First-principles data

- WMoCAl in P3m1: MACE-MPA-0 (machine-learned potential) bulk modulus 214 GPa
- ZrTiHf2N4 in I-4m2: GGA-PBEsol bulk modulus 278 GPa
- NbSiC2 in P3m1: r²SCAN bulk modulus 199 GPa
- cubic BAs in F-43m, +2% biaxial strain in the (001) plane: GGA-PBEsol bulk modulus 125 GPa; vs observed: unstrained BAs (cubic, F-43m): bulk modulus = 148 GPa
- Pb2MgS3 in P-3m1: LDA bulk modulus 70 GPa
- B2 BeRh: GGA-PBEsol bulk modulus 229 GPa
- Ta3Ru2Ga in P4/mmm: r²SCAN bulk modulus 205 GPa
- ordered Ge0.75Si0.25 in P-4m2, -1.5% (001) biaxial strain: GGA-PBEsol bulk modulus 82 GPa
- cubic ZnS, +1.6% (001) biaxial strain: GGA-PBEsol bulk modulus 76 GPa; vs observed: unstrained ZnS (zincblende, F-43m): bulk modulus = 75 GPa
- BN in F-43m: rev-vdW-DF2 bulk modulus 375 GPa; vs observed: bulk modulus = 400 GPa (zinc blende, 300 K, adiabatic, derived from elastic constants)
- LaInGe in P63/mmc: GGA-PBEsol bulk modulus 64 GPa
- RhPtNiAl3 in P4mm: r²SCAN bulk modulus 197 GPa
- B2 ScRh in Pm-3m: PET-OMAD-S (machine-learned potential) bulk modulus 139 GPa
- TiNbAl2 in I4/mmm: PET-OMat-S (machine-learned potential) bulk modulus 129 GPa
- MgO in Fm-3m: revPBE bulk modulus 140 GPa; vs observed: bulk modulus = 160 GPa (periclase, isothermal)
- AlB2-type VB2: GGA-PBEsol bulk modulus 299 GPa; vs observed: bulk modulus = 322 GPa